First-principles data

- NiW in R-3m, No. 166, on the lattice of NiFe: DFT-PBEsol mean distance to the nearest neighbour 2.473 Å, mean distance from the W site to its 12 nearest neighbours 2.480 Å
- TiAl in P2/m, No. 10, +1.5% shear strain between [001] and [010]: DFT-PBEsol mean distance to the nearest neighbour 2.700 Å, shortest distance from Ti to its first shell of neighbours 2.729 Å, longest distance from Ti to its first shell of neighbours 3.276 Å
- GeZrN2 in P-6m2, No. 187: DFT-PBEsol (remark: doubtful) mean distance to the nearest neighbour 2.274 Å
- ZnGePAs in I212121, on the lattice of ZnSnPAs: DFT-PBE mean distance to the nearest neighbour 2.498 Å, mean distance from the Ge site to its 4 nearest neighbours 2.510 Å
- ordered Ga0.5Al0.5P in R3m, No. 160, on the lattice of GaAlAs2: DFT (r2SCAN) mean distance to the nearest neighbour 2.455 Å, mean distance from the P site to its 4 nearest neighbours 2.457 Å
- Co4HfZrSi4 in Cmmm, No. 65, +3% biaxial strain in the (001) plane, other dimensions held: DFT-PBEsol mean distance to the nearest neighbour 2.381 Å, shortest distance from Co to its first shell of neighbours 2.257 Å, longest distance from Co to its first shell of neighbours 2.258 Å
- InSbTeSe in Ima2, No. 46, on the lattice of InGaTeSe: DFT (r2SCAN) mean distance to the nearest neighbour 2.846 Å, mean distance from the Sb site to its 4 nearest neighbours 3.167 Å
- Ruddlesden-Popper Sr2HfO4, +1.6% biaxial strain in the (100) plane, other dimensions held: DFT-PBE mean distance to the nearest neighbour 2.197 Å, shortest distance from Sr to its first shell of neighbours 2.469 Å, longest distance from Sr to its first shell of neighbours 2.469 Å